{"compound": "BiNa₂SbSe₄", "space_group": "P2₁/c, #14", "method": "DFT-r2SCAN", "ε(0)": 46.7}
{"compound": "LiNbWO6", "space_group": "P1", "method": "r²SCANh", "ε(0)": 15.8}
{"compound": "titanium(IV) oxide-II", "observed": "TiO2 (phase not stated): static permittivity 90 (ceramic, at 1 MHz)", "method": "DFT-HSE06", "ε(0)": 67.1}
{"compound": "CaGaO(BO3)", "space_group": "Ccc2", "method": "DFT-r2SCAN", "ε(0)": 6.7}
{"compound": "ecandrewsite (zinc metatitanate)", "observed": "static permittivity 19 (microwave dielectric resonator)", "method": "r²SCANh", "ε(0)": 23.5}
{"compound": "Bi8Zr3Ti5O28", "space_group": "P1", "method": "r²SCANh", "ε(0)": 47.2}
{"compound": "AlO₈W₃", "space_group": "P1̄, #2", "method": "r²SCAN+U, with PBEsol+U's ε∞", "ε(0)": 17.2}
{"compound": "O₅TiW", "space_group": "P2₁/c, #14", "method": "r²SCAN+U", "ε(0)": 34.1}
{"compound": "Lu2W3O12", "space_group": "C2/c", "method": "r²SCANh", "ε(0)": 11.1}
{"compound": "MgTe (magnesium telluride)", "space_group": "P6₄22, #181", "observed": "MgTe (β, wurtzite, P63mc): static permittivity 6.1", "method": "r²SCAN+rVV10", "ε(0)": 14.9}
{"compound": "Na₂Si₂O₅ (disodium disilicate)", "space_group": "Pbcn, #60", "method": "DFT-r2SCAN", "ε(0)": 4.8}
{"compound": "BiO₁₉Ta₇", "space_group": "P6̄c2, #188", "method": "r²SCANh", "ε(0)": 50.5}